First-principles data

- clean TiN(100) vs. amorphous Si3N4 (4.3 NH2/nm², 4.3 NH/nm²), initial uptake of tricarbonyl(trimethylenemethane)ruthenium after the inhibitor hexanethiol (100 Pa; a layer with a one-molecule gap in each cell wherever it stays), precursor at 10 Pa: transition-state theory on rev-vdW-DF2//r2SCAN+rVV10 (no better than guessing on published processes) (remark: this method missed its lab check on sticking probabilities; first steps on ideal surfaces, not a film's selectivity; one patch of a glass that a learned potential made; the limits are for a further step that takes 1 s or no time; the slab has a lower form; this approach missed its lab check on selectivity; uptake on Si3N4 is rough; uptake on TiN(100) is rough) lower-bound estimate of the decadic logarithm of the uptake-rate ratio of TiN(100) to Si3N4 at 150 °C -29.9, lower-bound estimate of the decadic logarithm of the uptake-rate ratio of TiN(100) to Si3N4 at 250 °C -24.6, lower-bound estimate of the decadic logarithm of the uptake-rate ratio of TiN(100) to Si3N4 at 350 °C -20.9, upper limit of log10 of the uptake rate on TiN(100) over that on Si3N4 at 150 °C -17.0, upper limit of log10 of the uptake rate on TiN(100) over that on Si3N4 at 250 °C -12.8, upper limit of log10 of the uptake rate on TiN(100) over that on Si3N4 at 350 °C -11.1